When CaPd<sub>3</sub> (space group R-3m) is calculated with DFT (r2SCAN), the Pd–Pd nearest-neighbor distance is 2.65 Å and the closest Ca–Pd contact distance is 3.05 Å.
When LaIrSbO (space group P4/nmm) is calculated with DFT (r2SCAN), the closest La–O contact distance is 2.41 Å and the closest Ir–Sb contact distance is 2.60 Å.